First-principles data

Q: What does r2SCAN + transition-state theory give for H_i defect in amorphous In-Ga-Zn oxide, cation ratio In:Ga:Zn = 2:3:1 (sample-averaged) (remark: a learned potential made the glass; the activation energy is too high, to judge by measurements)?
A: The effective activation energy of defect diffusion, charge state +1, 100 to 400 °C is 1.32 eV.

Q: What does HSE06 (relaxed in HSE06) + transition-state theory with r2SCAN prefactors give for O vacancy in amorphous In–Zn–O with a cation ratio In:Zn of 1:2 (N = 156 atoms, sample 4) (remark: a learned potential made the glass; not checked against measurements)?
A: The effective activation energy of defect diffusion, charge state +2, 100 to 400 °C is 1.05 eV and the log10 of the diffusion pre-exponential factor D_0 in cm²/s, charge state +2, 100 to 400 °C is -2.6.

Q: What does HISS + transition-state theory with r2SCAN prefactors give for H_i defect in amorphous In-Ga-Zn oxide, cation ratio In:Ga:Zn = 4:2:3 (N = 168 atoms, sample 4) (remark: a learned potential made the glass; the activation energy is too high, to judge by measurements)?
A: The effective activation energy of defect diffusion, charge state +1, 100 to 400 °C is 1.77 eV and the log10 of the diffusion pre-exponential factor D_0 in cm²/s, charge state +1, 100 to 400 °C is -0.7.

Task: estimate the DD-PBE0 + transition-state theory with r2SCAN prefactors result for H_i defect in amorphous In-Ga-Zn oxide, cation ratio In:Ga:Zn = 3:2:1 (sample-averaged) (remark: a learned potential made the glass; the activation energy is too high, to judge by measurements).
Answer: effective activation energy of defect diffusion, charge state +1, 100 to 400 °C 1.19 eV

Task: estimate the DD-PBE0 + transition-state theory with r2SCAN prefactors result for interstitial H in amorphous In-Ga-Zn oxide (In:Ga:Zn = 5:1:6) (162-atom sample no. 1) (remark: a learned potential made the glass; the activation energy is too high, to judge by measurements).
Answer: effective activation energy of defect diffusion, charge state +1, 100 to 400 °C 1.10 eV and log10 of the diffusion pre-exponential factor D_0 in cm²/s, charge state +1, 100 to 400 °C -1.2

Q: What does HSE06 (relaxed in HSE06) + transition-state theory with r2SCAN prefactors give for interstitial H in amorphous Ga-Zn oxide (Ga:Zn = 2:1) (168-atom sample no. 8) (remark: a learned potential made the glass; the activation energy is too high, to judge by measurements)?
A: The effective activation energy of defect diffusion, charge state +1, 100 to 400 °C is 1.19 eV and the log10 of the diffusion pre-exponential factor D_0 in cm²/s, charge state +1, 100 to 400 °C is -1.7.

Q: What does r2SCAN + transition-state theory give for O vacancy in amorphous Ga–Zn–O with a cation ratio Ga:Zn of 1:5 (sample-averaged) (remark: a learned potential made the glass; not checked against measurements)?
A: The effective activation energy of defect diffusion, charge state +2, 100 to 400 °C is 1.44 eV.

Q: What does HISS + transition-state theory with r2SCAN prefactors give for interstitial H in amorphous In-Ga-Zn oxide (In:Ga:Zn = 3:1:2) (168-atom sample no. 1) (remark: a learned potential made the glass; the activation energy is too high, to judge by measurements)?
A: The effective activation energy of defect diffusion, charge state +1, 100 to 400 °C is 0.93 eV and the log10 of the diffusion pre-exponential factor D_0 in cm²/s, charge state +1, 100 to 400 °C is -2.6.

Task: estimate the HSE06 (relaxed in HSE06) + transition-state theory with r2SCAN prefactors result for V_O in a-In-Ga-Zn-O (In:Ga:Zn = 3:1:1) (N = 168 atoms, sample 6) (remark: a learned potential made the glass; not checked against measurements).
Answer: effective activation energy of defect diffusion, charge state +2, 100 to 400 °C 1.82 eV and log10 of the diffusion pre-exponential factor D_0 in cm²/s, charge state +2, 100 to 400 °C 1.0

Q: What does DD-PBE0 + transition-state theory with r2SCAN prefactors give for H_i defect in amorphous In-Ga-Zn oxide, cation ratio In:Ga:Zn = 1:3:2 (N = 168 atoms, sample 5) (remark: a learned potential made the glass; the activation energy is too high, to judge by measurements; the highest saddle's energy is only estimated)?
A: The effective activation energy of defect diffusion, charge state +1, 100 to 400 °C is 1.46 eV and the log10 of the diffusion pre-exponential factor D_0 in cm²/s, charge state +1, 100 to 400 °C is -1.2.

Task: estimate the HSE06 (relaxed in HSE06) + transition-state theory with r2SCAN prefactors result for interstitial H in amorphous In-W oxide (In:W = 14:1) (156-atom sample no. 1) (remark: a learned potential made the glass; the activation energy is too high, to judge by measurements).
Answer: effective activation energy of defect diffusion, charge state +1, 100 to 400 °C 1.26 eV and log10 of the diffusion pre-exponential factor D_0 in cm²/s, charge state +1, 100 to 400 °C -2.0

Q: What does HISS + transition-state theory with r2SCAN prefactors give for V_O in a-In-Ga-Zn-O (In:Ga:Zn = 4:1:1) (N = 174 atoms, sample 1) (remark: a learned potential made the glass; not checked against measurements; the highest saddle's energy is only estimated)?
A: The effective activation energy of defect diffusion, charge state +2, 100 to 400 °C is 1.71 eV and the log10 of the diffusion pre-exponential factor D_0 in cm²/s, charge state +2, 100 to 400 °C is -1.2.

Q: What does r2SCAN + transition-state theory give for O vacancy in low-density a-InGaZnO4 (density 4.75 g/cm³) (N = 168 atoms, sample 6) (remark: a learned potential made the glass; not checked against measurements)?
A: The effective activation energy of defect diffusion, charge state +2, 100 to 400 °C is 1.71 eV and the log10 of the diffusion pre-exponential factor D_0 in cm²/s, charge state +2, 100 to 400 °C is -0.7.

Task: estimate the HSE06 + transition-state theory with r2SCAN prefactors result for H_i in a-In-Ga-O (In:Ga = 3:1) (N = 180 atoms, sample 5) (remark: a learned potential made the glass; the activation energy is too high, to judge by measurements).
Answer: effective activation energy of defect diffusion, charge state +1, 100 to 400 °C 1.56 eV and log10 of the diffusion pre-exponential factor D_0 in cm²/s, charge state +1, 100 to 400 °C -1.2

Task: estimate the HSE06 + transition-state theory with r2SCAN prefactors result for H_i defect in amorphous In-Ga-Zn oxide, cation ratio In:Ga:Zn = 2:2:1 (N = 168 atoms, sample 5) (remark: a learned potential made the glass; the activation energy is too high, to judge by measurements).
Answer: effective activation energy of defect diffusion, charge state +1, 100 to 400 °C 1.28 eV and log10 of the diffusion pre-exponential factor D_0 in cm²/s, charge state +1, 100 to 400 °C -0.8

Task: estimate the r2SCAN + transition-state theory result for interstitial H in amorphous In2O3 (180-atom sample no. 2) (remark: a learned potential made the glass; the activation energy is too high, to judge by measurements).
Answer: effective activation energy of defect diffusion, charge state +1, 100 to 400 °C 1.20 eV and log10 of the diffusion pre-exponential factor D_0 in cm²/s, charge state +1, 100 to 400 °C -1.5

Task: estimate the DD-PBE0 + transition-state theory with r2SCAN prefactors result for O vacancy in amorphous In–Ga–O with a cation ratio In:Ga of 1:2 (N = 180 atoms, sample 3) (remark: a learned potential made the glass; not checked against measurements; the highest saddle's energy is only estimated).
Answer: effective activation energy of defect diffusion, charge state +2, 100 to 400 °C 1.04 eV and log10 of the diffusion pre-exponential factor D_0 in cm²/s, charge state +2, 100 to 400 °C -0.8

Q: What does HSE06 + transition-state theory with r2SCAN prefactors give for an O vacancy in amorphous Ga-Zn oxide (Ga:Zn = 1:1) (162-atom sample no. 7) (remark: a learned potential made the glass; not checked against measurements)?
A: The effective activation energy of defect diffusion, charge state +2, 100 to 400 °C is 1.73 eV and the log10 of the diffusion pre-exponential factor D_0 in cm²/s, charge state +2, 100 to 400 °C is -0.9.

Task: estimate the HSE06 + transition-state theory with r2SCAN prefactors result for H_i defect in amorphous In-Ga-Zn oxide, cation ratio In:Ga:Zn = 1:1:4 (sample-averaged) (remark: a learned potential made the glass; the activation energy is too high, to judge by measurements).
Answer: effective activation energy of defect diffusion, charge state +1, 100 to 400 °C 1.17 eV

Task: estimate the HISS + transition-state theory with r2SCAN prefactors result for an O vacancy in amorphous In-Ga-Zn oxide (In:Ga:Zn = 2:1:1) (171-atom sample no. 8) (remark: a learned potential made the glass; not checked against measurements).
Answer: effective activation energy of defect diffusion, charge state +2, 100 to 400 °C 1.59 eV and log10 of the diffusion pre-exponential factor D_0 in cm²/s, charge state +2, 100 to 400 °C -2.1

Q: What does r2SCAN + transition-state theory give for H_i defect in amorphous In-Ga-Zn oxide, cation ratio In:Ga:Zn = 1:2:1 (N = 171 atoms, sample 1) (remark: a learned potential made the glass; the activation energy is too high, to judge by measurements)?
A: The effective activation energy of defect diffusion, charge state +1, 100 to 400 °C is 1.35 eV and the log10 of the diffusion pre-exponential factor D_0 in cm²/s, charge state +1, 100 to 400 °C is -0.8.

Q: What does HISS + transition-state theory with r2SCAN prefactors give for O vacancy in amorphous In–Ga–O with a cation ratio In:Ga of 1:5 (N = 180 atoms, sample 4) (remark: a learned potential made the glass; not checked against measurements; corrected for the glass's own relaxation)?
A: The effective activation energy of defect diffusion, charge state +2, 100 to 400 °C is 1.44 eV and the log10 of the diffusion pre-exponential factor D_0 in cm²/s, charge state +2, 100 to 400 °C is -0.6.

Q: What does DD-PBE0 + transition-state theory with r2SCAN prefactors give for H_i in a-In-Zn-O (In:Zn = 2:1) (N = 168 atoms, sample 3) (remark: a learned potential made the glass; the activation energy is too high, to judge by measurements)?
A: The effective activation energy of defect diffusion, charge state +1, 100 to 400 °C is 1.63 eV and the log10 of the diffusion pre-exponential factor D_0 in cm²/s, charge state +1, 100 to 400 °C is -2.0.

Q: What does DD-PBE0 + transition-state theory with r2SCAN prefactors give for an O vacancy in amorphous In-Ga-Zn oxide (In:Ga:Zn = 1:4:1) (174-atom sample no. 3) (remark: a learned potential made the glass; not checked against measurements)?
A: The effective activation energy of defect diffusion, charge state +2, 100 to 400 °C is 1.51 eV and the log10 of the diffusion pre-exponential factor D_0 in cm²/s, charge state +2, 100 to 400 °C is -1.2.